Simulation summary

[DFT-PBEsol] gold monosulfide (AuS) in P6₃mc, (10-10) surface, film thickness 13.2 Å: work function Φ = 5.69 eV
[DFT-PBEsol] PtVSi (platinum vanadium silicide) in P6₃/mmc, (10-10) surface, film thickness 14.6 Å: work function Φ = 5.06 eV
[DFT-r2SCAN] Nb4CN2 in I4/mmm, (100) surface, 8.9 Å film: work function Φ = 3.29 eV
[DFT-PBE] CaZn2Si2 in Imm2, (100) surface, 4.1 Å film: work function Φ = 3.88 eV
[DFT-r2SCAN] RuAsN in Pmn21, (100) surface, 8.5 Å film: work function Φ = 4.42 eV
[DFT-PBEsol] intermetallic HfCd in P4/nmm, (110) surface, film thickness 8.6 Å: work function Φ = 3.82 eV
[DFT-PBE] intermetallic CoAl₂, thin (001)-oriented layer, thickness ≈ 8 Å, Ga substituted for the outermost Al: work function Φ = 4.13 eV
[DFT-PBE] epsilon-tantalum(III) nitride in P-62m, (10-10) surface, film thickness 12.0 Å: work function Φ = 4.43 eV [expt.: TaN (phase not stated): work function = 4.3 eV (film, approximate, gate metal)]
[DFT-PBE] NbIrGe (niobium iridium germanide) in Pnma, (010) surface, film thickness 5.9 Å: work function Φ = 4.60 eV
[DFT-PBE] GaIn₃SSe₃, Pb(In) center (next to 1 In and 3 Se) in a sheet, 8.33% Pb substitution (remark: doubtful): work function Φ = 4.76 eV
[PBE+D3] SrInAl₂Sb (strontium indium aluminum antimonide) in P3m1, (11-20) surface, film thickness 9.0 Å: work function Φ = 3.26 eV
[DFT-PBEsol] Cu₂IN in C2, (100) surface, film thickness 7.0 Å (remark: doubtful): work function Φ = 5.42 eV